Computed values

At the HSE06 level, H interstitial in 4:1:1 (In:Ga:Sn) amorphous In-Ga-Sn oxide (averaged over sites) (remark: a learned potential made the glass; probably too shallow; leaves out levels buried in the valence band, so may be too shallow) shows an occupied KS level of H measured from the conduction-band minimum, q = -1 of -1.61 eV.